| crystal | case | functional | remark | Rh 3d5/2 BE (vs. EF, one-point calibration to experiment) [eV] | ΔBE(Rh 3d5/2) vs. the substrate peak [eV] |
|---|---|---|---|---|---|
| pristine Rh(111) | surface Rh atom (bonded to 9 Rh, and to C of the adsorbate; level with the adsorbate-free surface's top heavy atom) beside intact adsorbed RuCp2, coverage 1.01 per nm² | PBEsol ΔSCF on r²SCAN+rVV10 geometries | its lab check passed, but had no case like this; partly dissociated, with a bond stretched by over 18%; at best metastable, as a reacted form is lower | 307.02 | -0.20 |